Computed values

[DFT-HSE06] gallium nitride, defect pair of Mn replacing Ga and Si replacing Ga (Mn_{Ga}–Si_{Ga}), charge 0, spin 5/2, about Cs symmetry, nucleus: Ga with 4 N at 1.90 to 2.03 Å, 3.17 Å from the atom with the most spin, mean of 2 alike (remark: the isotropic part lacks core polarization): isotropic hyperfine parameter a(⁶⁹Ga) = 9.05 MHz, b(⁶⁹Ga) (axial hf term, A∥ = a + 2b) = 0.62 MHz
[PBEsol on HSE06 geometries] β-gallium oxide, defect pair of Mg replacing Ga and N replacing O (Mg_{Ga}–N_{O}), charge +3, spin 1/2, on the O site with 3 Ga at a mean 1.91 Å and the Ga site with 6 O at a mean 2.00 Å, about C1 symmetry, nucleus: Ga with 6 O at 1.89 to 2.25 Å, 3.01 Å from the atom with the most spin (remark: the isotropic part lacks core polarization): isotropic hyperfine parameter a(⁶⁹Ga) = 12.4 MHz, b(⁶⁹Ga) (axial hf term, A∥ = a + 2b) = 1.10 MHz
[DD-PBE0 on HSE06 geometries] gallium arsenide, defect pair of S replacing As and a Ga-site vacancy (S_{As}–V_{Ga}), charge -1, spin 1/2, about Cs symmetry, nucleus: Ga with 4 As at 2.44 to 2.47 Å, 2.44 Å from the atom with the most spin, mean of 2 alike (remark: the isotropic part lacks core polarization): isotropic hyperfine parameter a(⁶⁹Ga) = -22.5 MHz, b(⁶⁹Ga) (axial hf term, A∥ = a + 2b) = 1.87 MHz